First-principles data

According to r2SCAN+SOC, Ti2CrPt2CuAl2 (space group P-4m2) has a mean density of states in a window of roughly ±0.4 eV centred on EF of 0.440 states/eV per atom.
At the DFT-r2SCAN level, the (110) facet of Ba1 Pd1 Sr3 (space group Cmc2₁) (d_slab = 22.2 Å) shows a computed energy gap of 0.00 eV.
According to PBEsol+SOC, the (010) facet of B4 Os1 Pu1 (space group Cmmm) (d_slab = 9.4 Å) (remark: not the ground state) has a γ_surf of 2.94 J/m².
According to DFT-HSE06, Ge substituting for Au in TiAu4 (space group C2/m) (1 in 24) has a substitutional energy of 1.26 eV.
At the DFT-r2SCAN level, ordered In₀.₁₂₅Ga₀.₈₇₅P₀.₁₂₅Sb₀.₈₇₅ (space group Cm) shows a lattice parameter a of 28.22 angstrom, a b-axis length of 4.320 angstrom and a c-axis length of 7.478 angstrom.
At the DFT-HSE06 level, Hg substituting for In (site 2 of 2) in CaIn2TiO6 (space group R3) (1 in 14) shows a total spin magnetic moment of the cell of 1 μB and a maximum spin magnetic moment on a single atom of 0.188 μB.
According to DFT-r2SCAN, Mn substituting for Nb in HfNb2Mo3 (space group P4/mmm) (1 in 8) has a substitutional energy of 1.10 eV.
According to DFT-PBEsol, Au4 Ga1 Hf1 (space group Cmmm) has a bulk modulus of 158 GPa.
According to rVV10, Br substituting for S (next to 3 Ta) in Ta2Sn3S2Se8 (space group P3m1) (1 in 6) has a mean density of states in a window of roughly ±0.4 eV centred on EF of 0.330 states/eV per atom.
At the rVV10 level, iridium on the ruthenium site in O6 Ru2 Zn1 (space group P4₂/mnm) (1 of 8 replaced) (remark: doubtful: it includes the strain energy of another functional's geometry) shows a substitutional energy of 0.77 eV.
At the r2SCAN+D3(BJ) level, ordered Hf₀.₅Zr₀.₅S₂ (space group C2/c) shows a heat of formation of -1.89 eV per atom.
At the DFT-PBEsol level, the (100) facet of Ag1 F5 K1 (space group C2/m) (d_slab = 12.7 Å) shows a γ_surf of 0.11 J/m².
At the HSEsol level, antimony on the magnesium site in La2 Mg1 Mo1 O6 (space group C2/m) (1 of 4 replaced) shows a mean density of states in a window of roughly ±0.4 eV centred on EF of 0.014 states/eV per atom, a total spin magnetic moment of the cell of 9 μB and a maximum spin magnetic moment on a single atom of 1.711 μB.
According to r2SCAN0, fergusonite yttrium orthovanadate has a computed widest band gap in the vicinity of the Fermi level of 5.393 eV and a computed gap between the highest occupied and lowest unoccupied levels of 5.393 eV. Experiment gives YVO4 (I41/amd) a band gap of 3.5 eV.
According to DFT-PBEsol, the (100) surface of KMoPO5Cl (space group P4/nmm) (12.9 Å film) has an ionization energy of 5.14 eV.
According to B1WC, O1 Te1 Zr1 (space group P4/nmm) has a computed energy gap of 1.42 eV.
At the DFT-HSE06 level, gallium on the tin site (next to 2 Ag and 5 Au) in Ag1 Au7 In6 Sn2 (space group Pmm2) (1 of 4 replaced) shows a substitutional energy of -0.07 eV.
At the HSEsol level, the (010) facet of F6 Mn2 Sr1 (space group C2/m) (d_slab = 4.1 Å) (remark: not the ground state) shows an ionization energy of 6.74 eV.
At the vdW-DF-cx level, the (001) facet of Cu1 Ni1 (space group C2/m) (d_slab = 12.7 Å) shows a mean density of states in a window of roughly ±0.2 eV centred on EF of 1.239 states/eV per atom and a maximum spin magnetic moment on a single atom of 0.331 μB.
At the DFT-r2SCAN level, Ir1 La2 Sn8 (space group Cmmm) shows a lattice parameter a of 6.743 angstrom, a b-axis length of 6.744 angstrom and a c-axis length of 12.48 angstrom.
At the GW (G0W0@r2SCAN) level, an ultrathin sheet of Pb1 S2 Sn1 (space group P2₁/c) (1-layer-thick film) shows a computed energy gap of 2.76 eV. In experiments on bulk Pb1 S2 Sn1 (Pnma), the optical gap is 1.05 eV.
According to DFT-r2SCAN, a neutral iridium vacancy in Ga3 Ir1 Ta2 (space group P6₃/mmc) (36-atom cell, μi = μi(pure element)) has a defect formation enthalpy ΔHf of 1.81 eV.
At the BEEF-vdW level, neutral tin on the titanium site in N1 Sc1 Sn1 Ti1 (space group P-3m1) (32-atom cell, μi = μi(pure element)) (remark: doubtful: it includes the strain energy of another functional's geometry) shows a defect formation enthalpy ΔHf of 4.81 eV.
At the DFT-PBEsol level, the (010) facet of Ba2 S3 Se1 Ti1 (space group Immm) (d_slab = 9.8 Å) shows an ionization energy of 4.42 eV.
According to r2SCAN+SOC, a neutral phosphorus self-interstitial in Ba2 P1 Pd6 Si1 (space group R-3m) (30-site supercell) has a mean density of states in a window of roughly ±0.4 eV centred on EF of 0.331 states/eV per atom.
According to HISS, the (100) surface of CsRbTlSb (space group Imm2) (4.6 Å film) (remark: doubtful: it includes the strain energy of another functional's geometry) has a γ_surf of 0.21 J/m².
At the DFT-PBEsol level, cesium on the potassium site in ordered K₀.₅Na₀.₅RuO₃ (space group C2/c) (1 of 4 replaced) (remark: not the ground state) shows a maximum spin magnetic moment on a single atom of 0.456 μB.
At the r2SCAN+SOC level, cobalt on the germanium site in Ge3 Y5 (space group P6₃/mcm) (16.7% Co-doped) shows a mean density of states in a window of roughly ±0.4 eV centred on EF of 0.632 states/eV per atom.
At the DFT-HSE06 level, the (10-11) facet of 4H-silver (d_slab = 11.4 Å) (remark: doubtful: it includes the strain energy of another functional's geometry) shows a γ_surf of 0.83 J/m². Experimentally, Ag (Fm-3m) has a mean surface energy of 1.14 J/m² (crystal-vapor).
According to HSE06+D3(BJ), a sheet of Ga2TeSe (space group C2/m) (2 layers) has an electron effective mass m* of 0.24 mₑ.
According to DFT-r2SCAN, VSiGe (space group P3112) has a crystallographic density Dx of 6.245 g/cm³, an average nearest-neighbor distance ⟨dNN⟩ of 2.527 angstrom, a lattice parameter a of 4.656 angstrom, a c-axis length of 6.445 angstrom, a mean nearest-neighbour (NN) distance of silicon for a coordination number of 10 of 2.624 angstrom and a mean nearest-neighbour (NN) distance of germanium for a coordination number of 10 of 2.626 angstrom.
According to HISS, the (101) facet of Cu1 Sr2 (space group I4/mcm) (d_slab = 10.3 Å) (remark: doubtful: the cells may differ in a second way, such as a distortion that only some of them made, so their differences needn't come from the stated change) has a workfunction of 2.55 eV.